Calculated properties

Ba₂TiMnSb₄ (I4̄m2) | DFT-r2SCAN (remark: doubtful) | net magnetic moment μ: 0.38 μ_B/atom
CrNbO₄ (Cmmm) | DFT (LDA) | net magnetic moment μ: 0.50 μ_B/atom